Calculated properties

crystal & case & functional & remark & result \\
\hline
freestanding HfO$_{2}$ membrane with (100) faces and 6 cation layers, derived from the polar oIII polymorph (Pca2_1) & P ∥ c, 2 HF(ads) per face, 25 Å² cell & PBEsol on r2SCAN+rVV10 geometries & not checked against measurements; the bare film is only metastable & energy of adsorption on the initially bare film, per HF (negative when energetically favoured) -1.943 eV \\
freestanding ZrO$_{2}$ membrane with (011) faces and 8 cation layers, derived from the polar oIII polymorph (Pca2_1) & polar axis [001], (1×2) surface cell of 76 Å² with 3 × (F⁻ adsorbed on the P+ surface, F substituted for O on the P− surface) & one-shot HSE06 on r2SCAN+rVV10 orbitals and geometries & not checked against measurements; includes the effect of the field from its faces' net charge; the bare film is only metastable; it may have no barrier to the lower form; only metastable & reaction energy ΔE$_{r}$ of the bare film with HF, releasing H$_{2}$O, per pair of charges placed on the faces (negative if exothermic) -3.020 eV \\